Formula  Symmetry  Case  Theory  Result
cubic TiV$_{2}$Ir  F-43m  hafnium substitutional on vanadium (Hf$_{\mathrm{V}}$) (next to 4 Ti and 4 V), 1 out of 16  r2SCAN  lattice parameter along the a axis 6.091 Å; mean dopant-site bond length (CN = 8) 2.718 Å; per-atom volume change ΔV/V$_{0}$ 1.622 %
tetragonal AuAg$_{2}$In  I4/mmm  lead substitutional on silver (Pb$_{\mathrm{Ag}}$), 1 out of 18  r2SCAN  lattice parameter along the a axis 4.118 Å; c lattice constant 8.849 Å; mean dopant-site bond length (CN = 12) 3.088 Å; per-atom volume change ΔV/V$_{0}$ 2.329 %